Computed values

delafossite copper indium oxide (R-3m) was studied in vdW-DF2, where its energy of formation equals -1.35 eV per atom.
Au2LaGe2 (I4/mmm) was studied in MS2, where its energy of formation equals -0.66 eV per atom.